Simulation summary

formula & symmetry & case & theory & result \\
\hline
FeLaO$_3$ & Imma, orthorhombic & - & PBEsol+DMFT & highest long-lived on-site d-electron moment in the paramagnetic (PM) phase 4.639 Bohr magnetons; maximum equal-time d-shell moment 4.671 Bohr magnetons \\
RhFeMnGe & F$\bar{4}$3m, cubic & -1.6% biaxial strain in the (111) plane & PBEsol+DMFT & highest long-lived on-site d-electron moment in the paramagnetic (PM) phase 3.401 Bohr magnetons; maximum equal-time d-shell moment 3.590 Bohr magnetons \\
L12 PbPd$_3$ & - & - & PBEsol+DMFT & highest long-lived on-site d-electron moment in the paramagnetic (PM) phase 0.011 Bohr magnetons; maximum equal-time d-shell moment 0.663 Bohr magnetons; ratio of the quasiparticle effective mass to the band mass 1.031 \\
V$_2$PbSrO$_8$ & P$\bar{3}$, trigonal & - & PBEsol+DMFT & highest long-lived on-site d-electron moment in the paramagnetic (PM) phase 0.000 Bohr magnetons; maximum equal-time d-shell moment 1.478 Bohr magnetons \\